DFT results

Task: estimate the one-shot HSE06 on r²SCAN+rVV10 orbitals and geometries result for a t-ZrO2 (101) slab in vacuum (P42/nmc, 6 cation layers) (orientation given for a 3.6 × 3.6 × 5.2 Å bulk cell, uncapped, strontium doping in the second cation plane, 1 Sr in place of Zr with 1 oxygen vacancy per 45 Å² cell) (remark: the same calculation in r2SCAN+rVV10 missed its lab check; the doped film is only metastable with the dopants in the middle).
Answer: segregation energy from the film's middle (negative if favorable) -0.750 eV per Sr

Task: estimate the r²SCAN on r²SCAN+rVV10 geometries result for a free-standing (101) film of 6 cation layers cut from tetragonal (P42/nmc) Hf0.5Zr0.5O2 (indexed on a 3.6 × 3.6 × 5.2 Å cell, Hf and Zr in alternate planes, bare, doped with 1 Sr for Hf and 1 O vacancy per 45 Å² cell, dopants in the second cation layer) (remark: the same calculation in r2SCAN+rVV10 missed its lab check; the doped film is only metastable; the doped film is only metastable with the dopants in the middle).
Answer: segregation energy from the film's middle (negative if favorable) -2.184 eV per Sr